Calculated properties

1. InGa2PAs2 [I-4m2]: r²SCAN electron band mass 0.06 m₀